DFT results

the LaAu(0 1 0) surface (Cmcm, no. 63) (17.0 Å thick film) was studied in r²SCAN (remark: doubtful: it includes the strain energy of another functional's geometry), where its surface energy equals 0.8 J/m^2.

Within MACE-MPA-0 (machine-learned potential), the ordered CdBeS1.5Te0.5(11-20) surface (P3m1, no. 156) (7.8 Å thick film) is found to have a surface energy of -0.1 J/m^2.

Within GGA-PBEsol, the antifluorite Mg2Sn(1 1 1) surface (15.6 Å thick film) is found to have a surface energy of 0.5 J/m^2.

the Pb3SSe2(0 0 1) surface (Immm, no. 71) (6.4 Å thick film) was studied in PET-OMat-S (machine-learned potential), where its surface energy equals 0.5 J/m^2.

the LiMg7(11-20) surface (P-6m2, no. 187) (6.3 Å thick film) was studied in MACE-MPA-0 (machine-learned potential), where its surface energy equals 0.7 J/m^2.

the WTeO6(10-10) surface (R-3, no. 148) (7.3 Å thick film) was studied in PET-OMAD-S (machine-learned potential), where its surface energy equals 0.9 J/m^2.

The (100) surface of IrPdGe (P4/nmm) (3.9 Å film) was studied in GGA-PBE, where its surface energy equals 1.4 J/m^2.

The (010) surface of β-PtI2 (P21/c) (17.0 Å film) was studied in GGA-PBEsol, where its surface energy equals 0.5 J/m^2.